First-principles data

- shcherbinaite (V2O5): r2SCAN+rVV10 mass density 3.50 g/cc, energy above the convex hull of competing phases 13 meV/atom, E_coh per atom 5.92 eV per atom [expt.: density 3.34 g/cm³, cohesive energy 5.68 eV per atom (atomization enthalpy at 298 K, from measured heats, thermochemical cycle)]
- BaCu3As2 (C2/m): Meep, on r2SCAN wire-grid PER at 365 nm 24.0 dB, WGP transmittance at 365 nm 66 %
- DyFe2Co2B (Cmm2): r²SCAN (remark: 4f moments left out) maximum local magnetic moment 2.88 μB, net magnetization 0.00 T, magnitude of the spin polarization at the Fermi level 0.00 %, lowest energy among non-FM spin configurations, referenced to FM -14 meV per magnetic atom [expt.: DyFe2Co2B (P6/mmm): saturation moment per atom 0.567 μB]
- Cu2ZnGeTe2S2 (P1, #1), temperature: 300, bands: hse06, carriers: electrons, doping: 19: AMSET without the carriers' screening of phonons (r2SCAN's bands fitted to HSE06's, with spin-orbit coupling) n-type Seebeck coefficient S (10¹⁹ cm⁻³, 300 K, AMSET) -236 uV/K, peak n-type thermoelectric power factor S²σ at 300 K from AMSET 17.1 μW/(cm K²), n-type PF_max at 300 K (AMSET, best axis) 19.2 μW/(cm K²), n-type power factor anisotropy at 300 K (AMSET, best-axis peak over worst-axis value at the same doping) 1.3, peak n-type ZT at 300 K with an assumed lattice thermal conductivity 0.42
- tetragonal spinel Mn2TiO4: r2SCAN+U average linear thermal expansion coefficient at 300 K from r2SCAN+U in the full quasi-harmonic approximation 7.3 10⁻⁶/K, absolute ratio of negative- to positive-Grüneisen mode contributions to thermal expansion at 300 K, calculated with r²SCAN+U 1 %
- Ni2PdSi (P4/mmm): r²SCAN E_f -0.35 eV per atom
- rhombohedral DyOF, element: F, hole: whole: r2SCAN, with a whole hole first inflection point of the F K-edge with a full core hole 688.1 eV, F K-edge first-peak energy with a full core hole 689.0 eV, F K-edge XANES first-peak cross section (full core hole) 0.569 Mb, photon energy of the most intense F 1s NEXAFS resonance with a full core hole 691.8 eV
- MgIr2Be2 (P4/mbm, #127): r²SCAN mass density 12.07 g/cc, energy above the convex hull of competing phases -55 meV/atom, E_coh per atom 5.29 eV per atom, Fermi-level density of states 0.19 per eV per atom
- Ti5NbC5 (Cm, #8): r2SCAN+rVV10 magnetic moment per atom 0.00 μB per atom
- ordered Mg0.25Cd0.75Se (P-43m, #215): HSE E_f -0.92 eV per atom
- CuInAl4S8 (R3m): Meep, on r2SCAN with the gap of HSE06 wire-grid PER at 193 nm 33.6 dB, WGP transmittance at 193 nm 19 %
- Ca3Cu2O5 (Immm, #71): r²SCAN mass density 4.49 g/cc, energy above the convex hull of competing phases 4 meV/atom, E_coh per atom 5.08 eV per atom
- SrAgAs (P63/mmc, #194): Meep, on r2SCAN with the gap of HSE06 wire-grid PER at 248 nm 26.3 dB, WGP transmittance at 248 nm 44 %
- Ba3Lu4O9 (R3), wavelength: 355, thickness: 2000, diameter: 50, bias: 3, gap: HSE06, bands: hse06: a photodiode's simulation (drift-diffusion, with HSE06's gap and carriers and r2SCAN's spectrum) quantum efficiency under 355 nm illumination 0.00 %, η × f_3dB 0.00 GHz
- SrZn2O3 (Pmn21, #31): r2SCAN, of the electrons alone, at long wavelengths birefringence Δn 0.056, n 1.989
- Be4Te3Se (I-42m): HSE calculated minimum direct band gap 2.73 eV, mass density 4.94 g/cc, energy above the convex hull of competing phases 22 meV/atom
- HfFeAl(011) surface (Cmcm, #63): r²SCAN E_vac − EF 3.82 eV
- chalcopyrite ZnSiP2 (I-42d): DD-RSH-CAM with spin-orbit coupling calculated E_gap 2.02 eV [expt.: band gap 2.1 eV (chalcopyrite)]
- Cu3Mo2O9 (Pnma), gap: HSE06, wavelength: 248, thickness: 500: r2SCAN+U calculated Kane energy at the minimum direct band gap 0.03 eV
- SrZnOSe (P63mc): r2SCAN+rVV10 G 32 GPa, Young's modulus of elasticity 82 GPa
- ThRhGa(21-31) surface (P-62m, #189): r²SCAN surface energy γ 1.41 J/m²
- Ba5CdAl5 (P-6m2, #187): r2SCAN, for the best-conducting or the mean polarisation (remark: above a zero of ε1 at 0.37 eV that is too damped to count) lowest plasmon resonance energy (max-conductivity or avg. polarization) 9.70 eV
- MgNi4O8 (R-3m, #166), temperature: 300, mass of: Mg, mass: 175.0: Boltzmann equation in the hybrid HSE06, with Mg's mass set to 175 (remark: without scattering by spins, k-mesh untested) average lattice thermal conductivity at 300 K from the Boltzmann transport equation (HSE06, mass of one element changed) 18.70 W m-1 K-1, lattice thermal conductivity along the most conductive direction at 300 K from the Boltzmann transport equation (HSE06, atomic mass of one element changed) 24.43 W m-1 K-1, smallest eigenvalue of κ_lat (HSE06, phonon BTE, T = 300 K, one element's mass altered) 7.23 W m-1 K-1, ratio of maximum to minimum directional lattice thermal conductivity at 300 K from the Boltzmann transport equation with HSE06 and a modified atomic mass for one element 3.38, mean lattice thermal conductivity κl at 300 K from HSE06 Boltzmann transport, with all elements monoisotopic and one assigned a different mass 19.86 W m-1 K-1, κL along a at 300 K (HSE06 BTE, one element's mass changed) 24.43 W m-1 K-1
- BaGe2O5 (Pbam): r²SCAN calculated Kane energy at the minimum direct band gap 0.00 eV